{"compound": "elementary step N₂H₄* → NH₂NH* + H* over Ru(0001) in the presence of 1.3 adsorbed PhEt molecules per nm²", "system": "1.59 nm² cell, PhEt: ethylbenzene", "method": "harmonic transition-state theory on r2SCAN+rVV10//rev-vdW-DF2", "remark": "the same calculation in rev-vdW-DF2 missed its lab check on clean surfaces' barriers; any barrier to entering the layer is left out", "log10 of the reaction probability per collision from the gas (300 °C, if the layer doesn't block it)": 0.0}
{"compound": "clean molybdenum (110) surface", "system": "ordered monolayer of the carboxylic acid C19H38O2 (R-COOH → RCOO* + ½ H2, R = octadecyl), coverage 4.09 molecules nm⁻², 2 per surface cell", "method": "rev-vdW-DF2", "remark": "this kind of calculation missed its lab check; such changes were mostly too negative; a carboxylate has bent over, and binds through its carbon too", "change in work function on coating [eV]": -0.89}
{"compound": "SiCl₂OCH(CH₂N(CH₃)₂)(CH₃) at the Ni/Si-terminated NiSi(111) surface", "method": "r2SCAN+rVV10//rev-vdW-DF2", "remark": "the same calculation in rev-vdW-DF2 missed its lab check", "formation energy (against CH4(g), NH3(g), H2O(g), SiH4(g), HCl(g) and H2(g)) [eV]": 0.30}
{"compound": "alpha-aluminium oxide", "system": "Sb_Al, charge state -2, off-center Sb, free-carrier scattering neglected, defect concentration 1×10²⁰ cm⁻³, 300 K, RTA", "method": "r2SCAN + T-matrix and Boltzmann transport", "remark": "this method missed its lab check on dopants that give free carriers; the defect's scattering is probably a little low; may not be converged in the phonon mesh; the change in the bonds probably reaches beyond the atoms calculated", "phonon frequency (below which 50% of the heat is carried) [THz]": 3.9, "phonon mean free path (below which 50% of the heat is carried) [nm]": 37}
{"compound": "interstitial B at the Σ3 (111)[1-10] symmetric tilt grain boundary in fluorite NiSi2", "system": "one solute atom per 0.88 nm²", "method": "RPBE", "remark": "not checked against measurements", "segregation energy from an interstitial site in bulk NiSi2 (negative if bound) (most stable site) [eV]": -2.91}
{"compound": "amorphous oxide of Ga and Zn in the atomic ratio 2:1", "system": "Ga atom (with a share of the trapped electrons; neighbours O at 1.94, 1.97, 1.97 and 2.09 Å; nearest metal Ga at 2.41 Å; 2.52 Å from the defect) at interstitial H (charge -1; as a hydroxyl; nearest metals Ga at 2.5 Å, Ga at 2.5 Å, Zn at 2.9 Å, Ga at 3.0 Å and Ga at 3.2 Å)", "method": "HSE06 ΔSCF on r2SCAN geometries", "remark": "not checked against measurements; a learned potential made the glass; metals trap two of the electrons, and in HSE06 such forms are almost never as stable as charge +1; includes a lasting rearrangement of the glass; without the cell's charged background, about 0.2 eV higher per unit of positive charge", "core-level Ga 2p binding-energy shift (relative to its element's mean in the defect-free film) [eV]": -0.46}
{"compound": "palladium indium arsenide Pd₅InAs", "space_group": "P4/mmm", "system": "r2SCAN-relaxed structure", "method": "r2SCAN+SOC + Boltzmann transport with a constant relaxation time", "remark": "the same calculation in r2SCAN missed its lab check on Hall coefficients for a constant mean free path; a component's sign depends on the scattering that is assumed", "ordinary weak-field Hall coefficient at 295 K (negative if electron-like) (field along a) [×10⁻¹⁰ m³/C]": 2.36, "ordinary weak-field Hall coefficient at 295 K (negative if electron-like) (field along c) [×10⁻¹⁰ m³/C]": 3.25, "ordinary weak-field Hall coefficient at 295 K (negative if electron-like) (averaged over directions) [×10⁻¹⁰ m³/C]": 2.66}
{"compound": "amorphous SiO₂ with 4.1 OH/nm²", "system": "band of the Si-O stretch of OH bonded to Si (mixed with the motion of the slab's own bonds; 3 modes per cell), 1.5 nm² supercell", "method": "HSE06-D3(BJ)", "remark": "not checked against measurements; one small patch, and a learned potential made the glass", "infrared intensity (per cell, field normal to the surface) [km/mol]": 63}